Computed values

With r²SCAN, we obtain for a neutral O vacancy in SrSiO3 (space group Pm-3m) (40-atom cell) a mean outward NN displacement Δr around the defect of 0.041 angstrom and a largest host-atom relaxation distance of 0.041 angstrom.
Calculations on neutral V$_\text{Te}$ (site 4 of 4) in Mo3 Te8 W1 (space group #187) (36-atom supercell) with rev-vdW-DF2 yield a mean outward NN displacement Δr around the defect of 0.480 angstrom and a largest host-atom relaxation distance of 1.765 angstrom.
With r²SCAN, we obtain for neutral V$_\text{Ti}$ (next to 6 N) in C1 N2 Ti3 (space group #164) (24-atom supercell) a mean outward NN displacement Δr around the defect of 0.087 angstrom and a largest host-atom relaxation distance of 0.087 angstrom.
Calculations on neutral V$_\text{Nb}$ in K2 Nb1 O6 Ta1 (space group #225) (40-atom supercell) with r²SCAN yield a mean outward NN displacement Δr around the defect of 0.106 angstrom and a largest host-atom relaxation distance of 0.111 angstrom.
With DFT-LDA, we obtain for a neutral Co vacancy (next to 8 Co and 4 Ti) in TiTaCo6 (space group P4/mmm) (32-atom cell) a mean outward NN displacement Δr around the defect of -0.015 angstrom and a largest host-atom relaxation distance of 0.060 angstrom.
With GGA-PBE, we obtain for a neutral O vacancy (next to 1 Cd, 1 Fe and 4 Mg) in Mg6CdFeO8 (space group P4/mmm) (32-atom cell) a mean outward NN displacement Δr around the defect of -0.082 angstrom and a largest host-atom relaxation distance of 0.709 angstrom.
With GGA-PBE, we obtain for a neutral Ge-on-Si antisite in Ge5Si (space group P63mc) (48-atom cell) a mean outward NN displacement Δr around the defect of 0.040 angstrom and a largest host-atom relaxation distance of 0.051 angstrom.
Calculations on neutral Te$_\text{S}$ (next to 3 Sn) in S2 Sn1 Te2 Ti1 (space group #156) (24-atom supercell) with r2SCAN+D3(BJ) yield a mean outward NN displacement Δr around the defect of 0.071 angstrom and a largest host-atom relaxation distance of 0.091 angstrom.
Calculations on neutral V$_\text{Ta}$ (site 2 of 2) in C3 Nb4 Ta2 (space group #8) (27-atom supercell) with DFT-LDA yield a mean outward NN displacement Δr around the defect of 0.087 angstrom and a largest host-atom relaxation distance of 0.091 angstrom.
With GGA-PBEsol, we obtain for neutral V$_\text{Ta}$ (site 1 of 2) in N5 Nb1 Ta4 (space group #187) (40-atom supercell) a mean outward NN displacement Δr around the defect of 0.073 angstrom and a largest host-atom relaxation distance of 0.151 angstrom.
With GGA-PBE, we obtain for neutral Al$_\text{As}$ (site 4 of 4) in Al3 As2 Sb1 (space group #156) (36-atom supercell) a mean outward NN displacement Δr around the defect of 0.056 angstrom and a largest host-atom relaxation distance of 0.076 angstrom.
With GGA-PBE, we obtain for neutral V$_\text{Cd}$ in Cd1 Ni1 O2 (space group #166) (32-atom supercell) a mean outward NN displacement Δr around the defect of 0.174 angstrom and a largest host-atom relaxation distance of 0.175 angstrom.